Simulation summary

Calculations on an O atom (bonded to 1 In, 1 Ga and 1 Zn; 2.68 Å from the defect) at interstitial H (charge +1; as a hydroxyl; nearest metals Zn at 2.3 Å, Zn at 2.5 Å, In at 2.5 Å, In at 2.6 Å and In at 2.8 Å) in InGaZnO4 in the amorphous phase with LAK on r2SCAN geometries (remark: such values missed their lab check; a learned potential made the glass) yield a quadrupole coupling C_Q of ¹⁷O of 5.02 MHz.